{"compound": "ZnTaVO6", "space_group": "P1", "method": "PBEsol", "mean distance from Ta to its 2 nearest neighbours [Å]": 1.805}